When the 96 O atoms in amorphous InGaZnO4 cooled from the melt at 3 K/ps (quenched, defect-free, sample ID 2) is calculated with r2SCAN (remark: not checked against measurements; a learned potential made the glass), the mean initial-state O 1s binding-energy shift (of the 14 bonded to 1 In, 1 Ga and 1 Zn, relative to the mean of all) is -0.19 eV and the mean initial-state O 1s binding-energy shift (of the 10 bonded to 1 In, 1 Ga and 2 Zn, relative to the mean of all) is 0.33 eV.